Computed values

| Crystal | Symmetry | Case | Theory | Remark | on-site spring constant k_min of tungsten in the most compliant direction [eV/Å²] | W self-force constant in the principal direction of intermediate stiffness [eV/Å²] | Maximum principal value of the onsite force-constant tensor Φii of the tungsten atom [eV/Å²] |
|---|---|---|---|---|---|---|---|
| C | Fd-3m | W on a lattice site, relaxed off-site W configuration, +2 charge state | GGA-PBEsol | from a small supercell, whose images affect the defect strongly | 34.8 | 77.2 | 77.2 |